r2SCAN+rVV10 predicts that the reaction HfCpCl3 → C5H4Cl3Hf* + H* (by C-H scission, with the H going to the surface's N; HfCpCl3 = trichloro(cyclopentadienyl)hafnium) on clean c-TaN(100), distorted (A = 1.54 nm² per cell) (remark: a structure isn't fully relaxed; the ideal slab's distortion is peculiar to this cell) has a H–N separation at the saddle point for the bond that forms of 1.27 Å, a dTS(C–H) of the bond cleaved in the reaction of 1.48 Å and a lower bound on the saddle-point imaginary frequency of 1313 cm⁻¹.